DFT results

trigonal MnCo2 [P-3m1], (0001) surface plane, 11.9 Å film
functional: MEAM (force field)
surface energy per unit area: 1.79 J m-2

triclinic ordered Cd0.5Hg0.25Zn0.25Se [P1], Ag atom occupying a Hg lattice site (Ag_Hg), 1 in 4
functional: DFT (PBE)
energy of substitution: 0.80 eV

C [Fd-3m], (111) surface, 4.1 Å film, hydrogen-capped
functional: DFT (LDA)
CBM depth below vacuum: 1.29 eV

YAg3AuIn [R3m]
functional: PET-OMat-S (machine-learned potential)
polycrystalline shear modulus in the Voigt-Reuss-Hill approximation: 29.26 GPa
Hill-averaged Young's modulus: 78.81 GPa
maximum zone-centre phonon frequency ω_max of the modelled cell: 229.2 1/cm

InSc2Al2N5 [C2/m]
functional: DFT (PBE)
mean atomic volume: 10.7 Å³ per atom

cubic AgInCr4Se8 [F-43m], neutral Se vacancy (V_Se) (next to 3 Cr and 1 In), 28-atom cell, from the pure elements
functional: PET-OMat-S (machine-learned potential)
energy of formation: 2.15 eV

TiNbSi4 [P21/m], (010) surface, 7.1 Å film
functional: PW91
density of electronic states g(E) within roughly 0.2 eV on either side of the Fermi level: 0.421 states/eV per atom

tetragonal Al3S4 [I41/amd]
functional: DFT (r2SCAN)
density of electronic states g(E) within roughly 0.4 eV on either side of the Fermi level: 0.224 states/eV per atom

orthorhombic LaAu2 [Imma], neutral Au vacancy (V_Au), 24-atom cell, La-rich
functional: SCAN
remark: doubtful: it includes the strain energy of another functional's geometry
energy of formation: 0.00 eV

tetragonal ZnAlInSe4 [I-4]
functional: DFT (r2SCAN)
polycrystalline shear modulus in the Voigt-Reuss-Hill approximation: 22.69 GPa
Hill-averaged Young's modulus: 57.30 GPa
c11: 59.06 GPa
c12: 35.17 GPa
c13: 28.71 GPa
c33: 59.42 GPa

monoclinic NbW2S3Se3 [Cm]
functional: DFT (LDA)
density of electronic states g(E) within roughly 0.2 eV on either side of the Fermi level: 0.345 states/eV per atom

trigonal Ni2AuIn2 [P3m1], (11-20) surface plane, 6.4 Å film
functional: DFT (r2SCAN)
work function Φ: 4.55 eV